First-principles data

Formula	Space group	System	Functional	Electron band mass [m_0]
InGaSSe	R3m	two-dimensional (2D) nanosheet, 3 monolayers	r²SCAN+D3(BJ)	0.18